formula & system & method & remark & share of the mode's kinetic energy (on an N 1.52 Å from the defect's B, the higher in share of 2 such) & share of the mode's kinetic energy (on an N 1.52 Å from the defect's B, the lower in share of 2 such) & share of the mode's kinetic energy (on the defect's B with the shorter distance to its nearest N) & share of the mode's kinetic energy (on an N 1.53 Å from the defect's B) \\
\hline
hexagonal GaN & boron substituting for gallium adjacent to boron substituting for gallium, charge +1, C1 symmetry, local vibrational mode: the 10th highest of 13 found about its light atoms, in a phonon gap & r²SCAN & further local modes may be missing & 0.26 & 0.23 & 0.19 & 0.12 \\